We ran PBEsol on BaMg3Se4 (Pm-3m) (remark: doubtful) and found that its mean electronic relative permittivity is 7.574 and its long-wavelength refractive index (mean over directions) is 2.752.
We ran PBEsol on Mg3CdHg2Te6 (C2/m) (remark: doubtful) and found that its mean electronic relative permittivity is 8.500 and its long-wavelength refractive index (mean over directions) is 2.916.
When LaSeO3F (P-1) (-1.5% [001] uniaxial strain) is calculated with r2SCAN+D4, the mean electronic relative permittivity is 2.797 and the long-wavelength refractive index (mean over directions) is 1.672.
We ran r²SCAN on KNaS (P4/nmm) and found that its mean electronic relative permittivity is 3.244, its long-wavelength refractive index (mean over directions) is 1.801 and its birefringence (extraordinary less ordinary index) is 0.006.
When Sr2AsCl (R-3m) is calculated with PBEsol (remark: doubtful), the mean electronic relative permittivity is 5.982 and the long-wavelength refractive index (mean over directions) is 2.446.
We ran PBEsol on AuBi3O6 (P2/m) (remark: doubtful) and found that its mean electronic relative permittivity is 7.162 and its long-wavelength refractive index (mean over directions) is 2.676.
We ran r2SCAN+D3(BJ) on Cs2H2S (C2/c) and found that its mean electronic relative permittivity is 3.430 and its long-wavelength refractive index (mean over directions) is 1.852.
We ran r²SCAN on ordered Al1.5Ga2.5CO4 (P1) and found that its mean electronic relative permittivity is 3.527 and its long-wavelength refractive index (mean over directions) is 1.878.